Calculations on an Al atom (bonded to 4 O at 1.70 to 1.84 Å; 3.0 Å from the defect's centre; 1.9 Å into the amorphous Al2O3 from the interface) at an O vacancy with added S (charge +2; 0.7 Å into the amorphous InGaZnO4 from the interface) in a stack of a-Al2O3 on a-InGaZnO4 with r²SCAN ΔSCF on HSE06 geometries (remark: atoms' shifts narrowly missed their lab check; one small model of the interface; includes a wider rearrangement of the stack; atoms move off their sites; the frozen core made Al's shifts 12% off in test molecules) yield an E_B(Al 2p, with defect) − E_B(Al 2p, same atom without defect) of 0.51 eV.